Computed values

formula; symmetry; functional; interband ε_2 averaged over 800–2500 nm
LaRu2GeN; No. 63; r2SCAN; 32
MoNiGe; No. 62; r2SCAN; 42
Ti5CrFe4; No. 123; r2SCAN; 23
Sc5TiRu6; No. 71; r2SCAN; 10
HfTi4Fe5; P4/mmm; r2SCAN; 20
Y2Ru2Ir3B4; No. 69; r2SCAN; 33
TaNb2Ir; No. 40; r2SCAN; 58
HfZrN; P3m1; r2SCAN; 20
Ir5Al; No. 65; r2SCAN; 63
Zr6Co2Ir; No. 71; r2SCAN; 45
Fe3Pt; No. 139; r2SCAN; 34
C14 zirconium dialuminide; No. 194; r2SCAN; 40
Ba2Sn2Sb2P; No. 12; r²SCAN+rVV10; 12
NiRh2Zn; No. 119; r2SCAN; 66
MoPd6Pt2; C2/m; r2SCAN; 83
Hg2GaCl; No. 11; r²SCAN+rVV10; 7.4